[B2GP-PLYP-D3(BJ)//ωB97X-D3(BJ)] dissociative electron attachment to gas-phase AlF3(CO) yielding F⁻ and AlF2(CO) (remark: not checked against measurements): thermochemical reaction threshold ΔE(0 K) = 3.52 eV
[CCSD(T)//ωB97X-D3(BJ)] H⁻ + RhO⁺ ion-pair channel of gas-phase Rh(O)H under electron impact (remark: not checked against measurements; some of this molecule's thresholds have a large triples correction): thermochemical reaction threshold ΔE(0 K) = 10.52 eV
[PBE0-D3(BJ)//ωB97X-D3(BJ)] gas-phase dissociative ionization e⁻ + GeCl2(NMe2)2 → GeCl2(NMe2)⁺ + NMe2 + 2 e⁻ (remark: not checked against measurements): thermochemical reaction threshold ΔE(0 K) = 10.23 eV
[CCSD(T)//ωB97X-D3(BJ)] the gas-phase dissociative electron attachment e⁻ + GaMeEt → GaMe + C2H5⁻ (remark: not checked against measurements): thermochemical reaction threshold ΔE(0 K) = 1.41 eV